DFT results

| Crystal | System | Method | Result |
|---|---|---|---|
| gas-phase protolysis Ru(CH2CHCH2)2(cod) + HCOOH → Ru(CH2CHCH2)(HCOO)(cod) + CH3CHCH2 | cod: 1,5-cyclooctadiene | ωB97X-D3(BJ) | reacting Ru-C bond length in reactant 1 2.17 angstrom; Mayer bond order of the reacting Ru-C bond in the first reactant 1.85; Ru partial charge in the first reactant (Hirshfeld scheme) 0.40 e; second reactant's reacting H–O bond length 0.97 angstrom; H-O Mayer BO (reacting bond, reactant 2) 0.95 |
| reactant complex of the gas-phase reaction Ru(C2H5)Cp(CO)2 + Si(OH)(OSiH3)3 → Ru(C2H5)(OH)(CO)2 + Si(OSiH3)3(cyclo[CHCHCHCHCH]) | singlet; second reactant: a molecular model of a lone silanol; surface modeled: silica | ωB97X-D3(BJ) | r(Ru–C) of the scissile bond 2.24 angstrom; MBO of the Ru–C bond that breaks in the reaction 1.91; r(Si–O) of the scissile bond 1.63 angstrom; MBO of the Si–O bond that breaks in the reaction 1.29; distance between the Ru and O atoms that become bonded in the reaction 3.59 angstrom; ruthenium-oxygen bond order from Mayer analysis for the bond that the reaction forms 0.00 |